Calculated properties

Ta4NbC4 (I4/m), isolated V solute atom / DFT-r2SCAN / solution energy of V relative to its pure element: -0.35 eV / enthalpy of solution of V at saturation: 0.22 eV / ΔV per V atom: -2.6 Å³